Simulation summary

| Crystal | Space group | Method | Remark | ΔE<sub>f</sub> [eV atom⁻¹] |
|---|---|---|---|---|
| ordered Cd<sub>0.4</sub>Zn<sub>0.6</sub>S | R3m | DFT (r2SCAN) | - | -0.90 |
| SrLaAuSTe<sub>2</sub> | Cmcm | BLYP | doubtful: it includes the strain energy of another functional's geometry | -1.39 |
| ZnAl2GeN4 | I-42m | RPA@r2SCAN | - | -0.96 |
| LiAg3I4 | I-42m | PET-OMAD-S (machine-learned potential) | - | -0.56 |
| CsLuS<sub>2</sub> | P6<sub>3</sub>/mmc | DFT-PBEsol | - | -1.86 |
| Ga<sub>3</sub>P<sub>2</sub>As | P3m1 | PET-OMAD-S (machine-learned potential) | - | -0.37 |
| ordered Al<sub>0.5</sub>In<sub>0.5</sub>Zr<sub>2</sub>C | P-6m2 | PET-MAD-S 1.6 (machine-learned potential) | - | -0.81 |
| Ti<sub>3</sub>VC<sub>3</sub>N | Amm2 | DFT (r2SCAN) | - | -1.17 |